crystal	symmetry	method	remark	energy of formation [eV/atom]
orthorhombic Au6 Cu2 In1	Immm	SOGGA	-	-0.06
MoCo3Si2Ge2	P1	rMS-RPBEl	doubtful: it includes the strain energy of another functional's geometry	-0.25
La8Zn	I4/mmm	r2SCAN meta-GGA	-	0.00
Co3IrAl3Ga	Pmmm	DFT (PBEsol)	-	-0.61
Rb3K3Cd6As4P2	C2/m	HSE06 hybrid DFT	-	-0.44
hexagonal Ag5 Se1	P-62m	DFT (PBEsol)	-	0.02
monoclinic Au2 Ba1 Mg1 Zn1	C2	DFT-LDA	doubtful: it includes the strain energy of another functional's geometry	-0.50
monoclinic C4 Ge2 Pb3 Si3	Cm	MS2	doubtful: it includes the strain energy of another functional's geometry	0.76